First-principles data

Calculations on ZrIn5 (space group P4/mmm) with r²SCAN yield a CIELAB lightness of 90, a colour parameter a* of -2, a yellowness (b*) of -3 and a C* (CIELAB color) of 4.